Simulation summary

| formula | case | theory | remark | log10[R(H/SiGe)/R(SiO₂)] at T = 150 °C | log10[R(H/SiGe)/R(SiO₂)] at T = 250 °C | log10[R(H/SiGe)/R(SiO₂)] at T = 350 °C |
|---|---|---|---|---|---|---|
| Si₀.₅Ge₀.₅(100)-(2×1) with one H on each dimer atom versus amorphous SiO₂ with 4.1 OH per nm² | initial uptake of tetrakis(ethylmethylamido)hafnium with no inhibitor, precursor pressure of 10 Pa | transition-state theory on r²SCAN+rVV10 (no better than guessing on published processes) | this method missed its lab check on sticking probabilities; first steps on ideal surfaces, not a film's selectivity; one patch of a glass that a learned potential made; the slab has a lower form; this approach missed its lab check on selectivity; uptake on SiO2 may be too high | -1.4 | -2.4 | -3.0 |